[r²SCAN+U] Ba1 Co2 Cu1 F8 [P-1, triclinic]: number of 2p electrons per fluorine atom in filled states = 5.8, mean energy of the filled fluorine 2p states measured from the valence band edge = -3.84 eV